{"formula": "SrBe(PO4)(OH)", "sg": "P21/c", "xc": "HSE06", "net spin moment [Bohr magnetons per atom]": 0.00}
{"formula": "FeNiPt2", "sg": "P4/mmm, no. 123", "xc": "r²SCAN", "net spin moment [Bohr magnetons per atom]": 1.29}
{"formula": "NbS2", "sg": "I4/mcm, no. 140", "xc": "r²SCAN", "net spin moment [Bohr magnetons per atom]": 0.00}
{"formula": "Y2Ni2O7", "sg": "Fd-3m, no. 227", "xc": "r²SCAN", "net spin moment [Bohr magnetons per atom]": 0.00}
{"formula": "Fe2ReSi", "sg": "I4/mmm, no. 139", "xc": "r²SCAN", "net spin moment [Bohr magnetons per atom]": 0.00}
{"formula": "V14Cd3C7", "sg": "P-3m1, no. 164", "xc": "r²SCAN", "net spin moment [Bohr magnetons per atom]": 0.00}
{"formula": "Li8Ba3Sr3Si4N12", "sg": "P2, no. 3", "xc": "r2SCAN+rVV10", "net spin moment [Bohr magnetons per atom]": 0.00}
{"formula": "Zr16C8Te7I", "sg": "P-6m2, no. 187", "xc": "r²SCAN", "net spin moment [Bohr magnetons per atom]": 0.00}
{"formula": "Lu3TaV7SiO24", "sg": "P1, no. 1", "xc": "HSE06", "remark": "the magnetic order is undecided", "net spin moment [Bohr magnetons per atom]": 0.08}
{"formula": "Co2NiPt3", "sg": "C2/m, no. 12", "xc": "r²SCAN", "net spin moment [Bohr magnetons per atom]": 1.01}
{"formula": "Nd3AsTe3", "sg": "R3c", "xc": "r2SCAN+rVV10", "remark": "4f moments left out", "net spin moment [Bohr magnetons per atom]": 0.00}
{"formula": "RhCuGa2", "sg": "Cmme", "xc": "r2SCAN+rVV10", "net spin moment [Bohr magnetons per atom]": 0.00}
{"formula": "KCuSe", "sg": "Pnma, no. 62", "xc": "r2SCAN+rVV10", "net spin moment [Bohr magnetons per atom]": 0.00}
{"formula": "Ba4Sb2O", "sg": "Cmcm, no. 63", "xc": "SCAN", "net spin moment [Bohr magnetons per atom]": 0.00}
{"formula": "Na2Hg3In", "sg": "P-6m2, no. 187", "xc": "r2SCAN+rVV10", "net spin moment [Bohr magnetons per atom]": 0.00}
{"formula": "Li2MgHfZrN4", "sg": "P2/c, no. 13", "xc": "r²SCAN", "net spin moment [Bohr magnetons per atom]": 0.00}
{"formula": "MgGaON", "sg": "Pca21", "xc": "r²SCAN", "net spin moment [Bohr magnetons per atom]": 0.00}
{"formula": "CuTa8Mo7O32", "sg": "Fmmm, no. 69", "xc": "r2SCAN+U", "remark": "the magnetic order is undecided", "net spin moment [Bohr magnetons per atom]": 0.06}
{"formula": "KNb3O8", "sg": "Cmcm, no. 63", "xc": "HSE06", "net spin moment [Bohr magnetons per atom]": 0.00}
{"formula": "Ba2PdHfO6", "sg": "Fm-3m, no. 225", "xc": "r²SCAN", "net spin moment [Bohr magnetons per atom]": 0.00}
{"formula": "SnGe3O8", "sg": "Immm, no. 71", "xc": "r²SCAN", "net spin moment [Bohr magnetons per atom]": 0.00}
{"formula": "RuZn3", "sg": "Pm-3m, no. 221", "xc": "r²SCAN", "net spin moment [Bohr magnetons per atom]": 0.00}
{"formula": "Hf2Ta4Rh5Ir2Sb7", "sg": "P1", "xc": "r²SCAN", "net spin moment [Bohr magnetons per atom]": 0.00}
{"formula": "Ni5As5Te3", "sg": "C2/m", "xc": "r²SCAN", "net spin moment [Bohr magnetons per atom]": 0.00}
{"formula": "Ba2Zr6BCl17", "sg": "I4/m, no. 87", "xc": "r2SCAN+rVV10", "net spin moment [Bohr magnetons per atom]": 0.00}
{"formula": "LiAsF6", "sg": "R-3", "xc": "r²SCAN", "net spin moment [Bohr magnetons per atom]": 0.00}
{"formula": "La2Be31Si2", "sg": "P-6, no. 174", "xc": "r²SCAN", "remark": "the magnetic order is undecided", "net spin moment [Bohr magnetons per atom]": 0.03}
{"formula": "NaSr2Ta5O10", "sg": "P21/m", "xc": "r²SCAN", "net spin moment [Bohr magnetons per atom]": 0.00}
{"formula": "Pt3CuAg5", "sg": "Imm2", "xc": "r2SCAN+rVV10", "net spin moment [Bohr magnetons per atom]": 0.00}
{"formula": "RhAgCdSi", "sg": "F-43m, no. 216", "xc": "r²SCAN", "net spin moment [Bohr magnetons per atom]": 0.00}
{"formula": "Ti16Os16Ir16Ga15Ge", "sg": "Fmm2, no. 42", "xc": "r²SCAN", "net spin moment [Bohr magnetons per atom]": 0.00}
{"formula": "Li2AgSb", "sg": "Cmcm, no. 63", "xc": "r2SCAN+rVV10", "net spin moment [Bohr magnetons per atom]": 0.00}